First-principles data

Compound & Symmetry & Functional & Shear modulus [GPa] & Young's modulus [GPa] \\
\hline
Ga4Sb3As & I-42m & r²SCAN+rVV10 & 37 & 93 \\
Pt8Te & P-3m1 & r²SCAN+rVV10 & 40 & 104 \\
MgAl2Ta2WN6 & Cmcm & r2SCAN meta-GGA & 239 & 570 \\
Sc6Al4N3 & P4/mmm & r2SCAN meta-GGA & 85 & 204 \\